Computed values

Formula  Symmetry  Method  Remark  Energy of mixing from Nb2W2S5Se3 and Nb2W2S5Te3 in the Pm structure [meV/atom]
Nb2W2S5Te2Se  No. 6  PET-OMat-S (machine-learned potential)  doubtful: it includes the strain energy of another functional's geometry  -1.936